At the DFT-HSE06 level, Lu3NbN4 (Cmmm, #65) shows a density of electronic states g(E) within roughly 0.2 eV on either side of the Fermi level of 0.185 states/eV per atom.